Simulation summary

[r²SCAN and r²SCAN+rVV10] orthorhombic Ga1 In1 S3 (Cmc2_1): electronic permittivity = 5.96, ionic permittivity = 4.42, refractive index = 2.44, birefringence = 0.295, reflectance below the gap = 0.175, electronic polarisability = 16.6 Å³ per formula unit
[DFT (r2SCAN)] tetragonal Ge1 Si2 Sn1 (I-42d): electronic permittivity = 14.2, ionic permittivity = 0.11, refractive index = 3.77, birefringence = 0.018, reflectance below the gap = 0.337, electronic polarisability = 18.7 Å³ per formula unit